Compound, Space group, System, Method, Remark, Result
NaScNCl, R3m, -, PET-MAD-S 1.6 (machine-learned potential), -, cell volume per atom 15.9 A^3/atom
Sn2CGe, Pmn2_1, -, DFT (PBE), -, density of electronic states g(E) within roughly 0.4 eV on either side of the Fermi level 0.086 states/eV per atom
CuIrO3, R-3c, -, DFT (PBE), -, ρ 9.403 g cm⁻³; mean nearest-neighbour distance 1.918 Å; lattice parameter a 5.180 Å; cell parameter along the c axis 13.85 Å; avg. distance from Ir to its 6 NNs 2.013 Å
ScTaRu2Si2, Pmn2_1, -, DFT (PBE), -, density of electronic states g(E) within roughly 0.4 eV on either side of the Fermi level 0.536 states/eV per atom
gamma-SnF2, P41212, "(001) surface, 8.2 Å film", DFT (r2SCAN), -, ionisation energy 6.06 eV
AuCdSn8(010), C222, 11.8 Å thin film, MACE-MPA-0 (machine-learned potential), -, γ_surf 0.37 J m-2
Heusler FeCo2In(110), -, 8.3 Å thin film, RPBE, -, density of electronic states g(E) within roughly 0.2 eV on either side of the Fermi level 0.850 states/eV per atom; spin polarisation near the Fermi level -41.28 %; max. atomic spin moment ms 2.810 μ_B
CrAs, -, "(010)-oriented slab, thickness ~7 Å, P replacing the outermost As atoms", DFT (PBE), -, density of electronic states g(E) within roughly 0.2 eV on either side of the Fermi level 0.718 states/eV per atom; spin polarisation near the Fermi level 43.55 %; max. atomic spin moment ms 2.614 μ_B
alpha-W, -, "neutral interstitial O, supercell of 32 atoms", DFT (PBE), -, largest atomic shift in the host crystal 0.189 Å
RhAl3(111), Pm-3m, 11.1 Å thin film, DFT (PBE), doubtful: it includes the strain energy of another functional's geometry, γ_surf 0.61 J m-2
Ga2PSb, P3m1, -, DFT (PBEsol), -, density of electronic states g(E) within roughly 0.4 eV on either side of the Fermi level 0.082 states/eV per atom
MoW2Te6, -, sheet, DFT-LDA, doubtful: the cell and its end members may not have kept one structure, mixing energy relative to isostructural MoTe2 and WTe2 sheets -0.897 meV/atom
AuHO2, Pmn21, -, rVV10, -, cell volume per atom 11.9 A^3/atom
ZrSi3C4, P3m1, -, GFN1-xTB (tight binding), -, cell volume per atom 12.7 A^3/atom
Y2Re4SiGeC2, Amm2, -, PET-MAD-S 1.6 (machine-learned potential), -, formation enthalpy -0.48 eV/atom
SnCSi6, P-42m, "neutral interstitial Cu, supercell of 32 atoms", DFT (PBE), -, largest atomic shift in the host crystal 2.127 Å